DFT results

α-cristobalite SiO2(101) surface with a single-silanol density of 4.9 nm⁻², reaction O-Zr(NMe2)3* + H2O → O-Zr(NMe2)2(OH)* + HNMe2 (co-reactant's ligand exchange; following O-H* + Zr(NMe2)4 → O-Zr(NMe2)3* + HNMe2; the grafted Zr is bonded to one O and one OH of the surface), 1.63 nm² surface cell | r2SCAN+rVV10 (remark: other bonds change too; the starting surface has a lower form) | ZPE(TS) − ZPE(initial state of the path) -0.10 eV | ΔZPE of the transition state relative to the separated reactants 0.04 eV | ZPE(separated products) − ZPE(separated reactants) 0.07 eV
otherwise hydrogen-terminated Si(001) 2x1 surface, reaction Si4H10(g) → Si2H5* + Si2H5* (dissociative adsorption) at the two atoms of one dimer (bare Si and bare Si), 2.36 nm² surface cell | r2SCAN+rVV10 | zero-point correction to E_a from the adsorbed state -0.05 eV | ΔZPE of the transition state relative to the separated reactants -0.02 eV | ZPE(adsorbed state before reaction) − ZPE(separated reactants) 0.03 eV | ΔZPE of reaction (separated reactants → product) 0.06 eV
otherwise hydrogen-terminated Si(001) 2x1 surface, reaction Si3H8(g) → Si2H5* + SiH3* (dissociative adsorption) at neighbouring atoms of two dimers in one row (bare Ge and bare Ge), 2.36 nm² surface cell | r2SCAN+rVV10 | zero-point correction to E_a from the adsorbed state 0.01 eV | ΔZPE of the transition state relative to the separated reactants 0.03 eV | ZPE(adsorbed state before reaction) − ZPE(separated reactants) 0.01 eV | ΔZPE of reaction (separated reactants → product) 0.06 eV